Simulation summary

NiSr4Ba (C2/c, no. 15) | DFT (r2SCAN) | shear modulus 8.0 GPa | Young's modulus 19.8 GPa | Poisson ratio 0.24 | density 3.14 g/cm³ | hydrostatic bulk modulus 12.2 GPa | universal anisotropy index 0.76
Ag3NbSe4 (P-43m) | r²SCAN+rVV10 | formation energy -0.44 eV/atom
Ni4Ti3 (R-3, no. 148) | DFT (r2SCAN) | formation energy -0.40 eV/atom
Au6Sr3Ge2Si (P-3m1, no. 164) | DFT (r2SCAN) | mean interband ε2 from 800 to 2500 nm 14
Pa3TeI7 (P3m1, no. 156) | r²SCAN+rVV10 | energy above hull 54 meV/atom | cohesive energy 4.07 eV/atom | density 6.57 g/cm³ | formation energy with spin-orbit coupling -1.027 eV/atom
La2Ir3AgSb4 (P-4m2) | DFT (r2SCAN) | electrons per atom (filled shells, La 5d) 2.2 | band centre from the Fermi level (filled shells, La 5d) -2.55 eV | electrons per atom (filled shells, La 4f) 0.2 | band centre from the Fermi level (filled shells, La 4f) -1.62 eV | electrons per atom (filled shells, Ir 5d) 8.2 | band centre from the Fermi level (filled shells, Ir 5d) -2.80 eV
C5H7N3O3 (P21/c, no. 14) | r²SCAN+rVV10 | nearest neighbours (C–H) 1.08 Å | nearest neighbours (O–N) 1.23 Å | nearest neighbours (C–N) 1.31 Å | nearest neighbours (C–O) 1.32 Å
Fr2PtBi2 (Cmcm) | r²SCAN+rVV10 | formation energy -0.44 eV/atom